DFT results

CoCuC2 (space group Amm2, #38), at 3 gigapascals | r2SCAN (remark: doubtful: the run may have ended in a false, metastable or unconverged electronic or spin state) | DOS near EF (about ±0.2 eV) 0.539 states/eV per atom | average vF 2.988 10⁵ m/s
PbH2 (space group Fm-3m, #225) | PBE (remark: doubtful) | DOS near EF (about ±0.2 eV) 0.127 states/eV per atom
TaRe (space group Cmmm) | r2SCAN | DOS near EF (about ±0.2 eV) 0.453 states/eV per atom | average vF 7.512 10⁵ m/s
ZrW2N3 (space group Immm, #71) | PW91 | DOS near EF (about ±0.2 eV) 0.463 states/eV per atom